{"formula": "TiCo2Bi", "sg": "Fm-3m", "case": "on the lattice of TiCo2Sn", "xc": "DFT-LDA", "average DOS within approximately ±0.2 eV of the Fermi level [states/eV per atom]": 1.223, "avg. Fermi velocity v_F [10⁵ m/s]": 1.675, "highest spin magnetic moment among all atomic sites [μ_B]": 0.000}
{"formula": "EuCa", "sg": "P4/mmm", "xc": "DFT (PBEsol)", "remark": "not the ground state", "volume per atom [Å³ per atom]": 39.3}
{"formula": "PtWSe4", "sg": "P2/m", "case": "at 2 GPa", "xc": "optB88-vdW", "volume per atom [Å³ per atom]": 21.7}
{"formula": "ordered Ta0.2Nb0.8P", "sg": "R-3m", "xc": "DFT (PBE)", "E_f [eV atom⁻¹]": -0.60}
{"formula": "CaPbPt3O8", "sg": "R3m", "xc": "DFT-LDA", "E_f [eV atom⁻¹]": -1.38}
{"formula": "K3NbO8", "sg": "I-42m", "xc": "vdW-DF-cx", "remark": "doubtful", "directionally averaged hole effective mass (harmonic mean) [m0]": 3.709}
{"formula": "KBa3V4O12", "sg": "Pmmm", "xc": "r2SCAN meta-GGA", "net magnetic moment μ [μ_B/atom]": 0.15}
{"formula": "Mg2AsCl", "sg": "P3m1", "case": "-2.4% biaxial strain in the (0001) plane", "xc": "GW (G0W0@LDA)", "theoretical energy band gap [eV]": 1.74}